GeIrLa (I41md, No. 109) by DFT (r2SCAN) -> field gradient Vzz (Ir) 30.1 ×10²¹ V/m², field gradient's asymmetry (Ir) 0.85
Ba3IrPt (R-3m, No. 166) by r2SCAN+rVV10 -> field gradient Vzz (Ir) 20.4 ×10²¹ V/m², field gradient's asymmetry (Ir) 0.00, quadrupole coupling size (Ir) 402 MHz, highest NQR line (Ir) 201 MHz, field gradient Vzz (Pt) 0.69 ×10²¹ V/m², field gradient's asymmetry (Pt) 0.00
CaLaY (P4/nmm) by DFT (r2SCAN) -> field gradient Vzz (Ca) -0.68 ×10²¹ V/m², field gradient's asymmetry (Ca) 0.40, quadrupole coupling size (Ca) 0.667 MHz, highest NQR line (Ca) 0.141 MHz, field gradient Vzz (La) -4.00 ×10²¹ V/m², field gradient's asymmetry (La) 0.41
Ca2Pt3Cu (P63/mmc) by DFT (r2SCAN) -> field gradient Vzz (Pt) -29.6 ×10²¹ V/m², field gradient's asymmetry (Pt) 0.16